crystal; symmetry; method; result
YPt7Sn2Ge2; I4/mmm; r2SCAN; "free-carrier plasma energy without interband screening 4.39 eV; minimum unscreened plasma energy over polarizations 2.86 eV; lowest plasmon energy ħω_pl 14.13 eV; plasmonic quality factor −ε_1/ε_2 at 633 nm 0.04; fraction of incident sunlight absorbed by an opaque specimen 37 %; daylight transmission at 10 nm thickness 23 %"
C10H18P2Sn; C2/c; r²SCAN+rVV10; "energy above hull (E_hull) 134 meV per atom; cohesive energy 4.24 eV atom⁻¹; theoretical density 1.75 g/cm^3; formation enthalpy with spin-orbit coupling -0.059 eV atom⁻¹"
Pd6Au5Te; Immm; r2SCAN; "plasma energy ħω_p 4.15 eV; root-mean-square Fermi velocity 5.91 ×10⁵ m/s; resistivity–mean free path product (ρλ) 17.8 ×10⁻¹⁶ Ω m²; plasma frequency along the direction where it is lowest 3.86 eV; maximum plasma frequency 4.51 eV; figure of merit ρλ along the optimal transport axis 16.4 ×10⁻¹⁶ Ω m²"
FrSb(PO4)2; P-3; r2SCAN; "electric field gradient V_zz at P -5.54 ×10²¹ V/m²; phosphorus electric field gradient (EFG) asymmetry parameter 0.00"
double perovskite La2MgIrO6; -; r2SCAN; "11 component of the elastic stiffness tensor in Voigt notation 256 GPa; 12 component of the elastic stiffness tensor in Voigt notation 129 GPa; 13 component of the elastic stiffness tensor in Voigt notation 122 GPa; 22 component of the elastic stiffness tensor in Voigt notation 211 GPa; 23 component of the elastic stiffness tensor in Voigt notation 99.8 GPa; 33 component of the elastic stiffness tensor in Voigt notation 277 GPa"
YAgIn5; P4/mmm; r2SCAN; "free-carrier plasma energy without interband screening 5.83 eV; minimum unscreened plasma energy over polarizations 4.90 eV; lowest plasmon energy ħω_pl 11.66 eV; plasmonic quality factor −ε_1/ε_2 at 633 nm 0.67; fraction of incident sunlight absorbed by an opaque specimen 28 %; daylight transmission at 10 nm thickness 19 %"
Ca2Zn4AlSi3; P-4m2; r2SCAN; "Im ε_inter at ħω = 0.5 eV 18; Im ε_inter at ħω = 0.75 eV 18; Im ε_inter at ħω = 1 eV 16; Im ε_inter at ħω = 1.25 eV 12; Im ε_inter at ħω = 1.5 eV 10; Im ε_inter at ħω = 2 eV 18"
Zn3Al2S6; R3; r2SCAN; "basal-plane hole effective mass 4.7 m0; m_h* (∥ c) 0.58 m0"
Ag2Au6Sb; C2/m; r2SCAN; "occupation n_5p per Sb atom 3.5; Sb 5p-band center vs. E_F (occupied states) -4.01 eV"
NaGaWO5; C2/c; r2SCAN; volume 12.8 Å^3/atom
La2NiIr4Sn3; P-4m2; r2SCAN; DOS at the Fermi level (SOC included) 0.58 per eV per atom
RaFeAtO6; P312; r²SCAN+U shifted to the HSE06 gap; "static index of refraction (electronic only) 2.00; clamped-ion dielectric permittivity ε(∞) 4.01; n at 589 nm 2.13; long-wavelength Δn 0.103; optical birefringence at 589 nm 0.158; photon energy at which the direct absorption coefficient reaches 1 μm⁻¹ 2.32 eV"
BaAgAuBi2; P2_1/m; r²SCAN+rVV10; "reflectivity for light of wavelength 450 nm 51 %; reflectivity for light of wavelength 550 nm 46 %; reflectivity for light of wavelength 633 nm 49 %; reflectivity for light of wavelength 650 nm 49 %"
Hf2Fe3Co; R-3m; r2SCAN; "dip position in the reflection spectrum 420 nm; reflectance at the dip 51 %"
K4CdAs2; R-3m; r²SCAN+rVV10; "energy above hull (E_hull) 0.0 meV per atom; cohesive energy 2.12 eV atom⁻¹; theoretical density 2.64 g/cm^3"
CrTa2Se4; C2/m; r2SCAN; magnetic moment per atom 0.00 μB per atom